Simulation summary

Compound; Symmetry; System; Method; Remark; Result; measured
orthorhombic WNb2; Fmmm, #69; (001)-oriented surface, 6.9 Å thin film; GGA-PBEsol; -; workfunction 4.6 eV; -
rhombohedral Cd2SSe; R3m, #160; -; Stillinger-Weber (force field); -; average volume per atom 26 A^3/atom; -
HfO2; P42/nmc; (100) surface, 3.6 Å film; r²SCAN+D3(BJ)-ATM; -; IP 6.4 eV; -
rhombohedral BeGeAs2; R3m, #160; (11-20)-oriented surface, 3.8 Å thin film; GGA-PBEsol; -; calculated minimum direct band gap 1.295 eV; -
monoclinic LaCI; C2/m, #12; -; PBE+D3(BJ); -; average interlayer spacing 10.69 angstrom; -
monoclinic Al2In3P2As3; Cm, #8; (010)-oriented surface, 6.2 Å thin film; GGA-PBEsol; -; specific surface energy 0.7 J/m^2; -
Li3Ag; P63/mmc; -; RPBE; doubtful: it includes the strain energy of another functional's geometry; heat of formation -0.1 eV per atom; -
rhombohedral Al2CS; R3m, #160; (11-20)-oriented surface, 5.1 Å thin film; GGA-PBEsol; -; density of states N(E) averaged over approximately EF ± 0.2 eV 0.239 states/eV per atom; -
rhombohedral InScO3; R3c, #161; -; MACE-MPA-0 (machine-learned potential); -; "elastic constant C44 70.87 GPa; Hill-averaged Poisson ratio 0.308; polycrystalline longitudinal elastic wave velocity vl 6.857 km s⁻¹; transverse sound velocity vt of the polycrystalline aggregate 3.614 km s⁻¹; Debye temperature ΘD from the average sound velocity 516.6 K"; -
RbReN2F2; C2/c; -; GGA-PBEsol; doubtful; calculated energy gap 1.1 eV; -
cubic NbO; Pm-3m, #221; Sb at the Nb position, 1 out of 12; r²SCAN; -; density of states N(E) averaged over approximately EF ± 0.4 eV 0.334 states/eV per atom; -
monoclinic SnTiS4; C2/m, #12; -; PBE+D3(BJ); -; average volume per atom 20 A^3/atom; -
CuAu-ordered AlGaN2; P-4m2; -; r²SCAN; -; average volume per atom 11 A^3/atom; -
hexagonal NiCe2Si3; P-6m2, #187; (11-20)-oriented surface, 4.0 Å thin film; MACE-MPA-0 (machine-learned potential); -; specific surface energy 1.2 J/m^2; -
3R-InSe; -; two-dimensional crystal, thickness of 2 layers; r²SCAN+D3(BJ); -; IP 5.9 eV; -
rhombohedral AlGa2InSb4; R3m, #160; -; HSE; -; calculated minimum direct band gap 0.584 eV; -
NiSi; -; slab model of the (001) surface, ~11 Å thick, outermost Ni replaced by Co; GGA-PBE; -; workfunction 4.4 eV; -
rhombohedral Ti3HfN4; R-3m, #166; C at the N position (next to 3 Hf and 3 Ti), 1 out of 16; r²SCAN; -; "length of lattice vector a 3.065 angstrom; lattice parameter c 29.81 angstrom; ⟨d⟩ from the doped site to its 6 NNs 2.168 angstrom; volumetric strain based on volume per atom 0.451 %"; -
tetragonal CdBaSbF; P4/nmm, #129; (100)-oriented surface, 6.8 Å thin film; PET-OMat-S (machine-learned potential); -; specific surface energy 0.5 J/m^2; -
NiAl; R-3m; Mn substituting for Ni, 1 in 16; r²SCAN; -; "density of states N(E) averaged over approximately EF ± 0.4 eV 0.461 states/eV per atom; DOS spin polarization near EF -3.99 %; net μ_spin per cell 3.62 μB; maximum spin magnetic moment on a single atom 3.345 μB"; -
fluorite-type NiSi2; -; (111)-oriented surface, 18.9 Å thin film; GGA-PBE; -; workfunction 4.6 eV; NiSi2 (Fm-3m): work function = 5.03 eV
orthorhombic NiCoSi2; Pmn21, #31; (010)-oriented surface, 10.4 Å thin film; r²SCAN; -; workfunction 5.0 eV; -
Zr4CAs4; I4/mmm; (100) surface, 9.3 Å film; GGA-PBEsol; -; IP 4.5 eV; -
monoclinic HfK2F6; C2/c, #15; -; GGA-PBE; -; average volume per atom 15 A^3/atom; -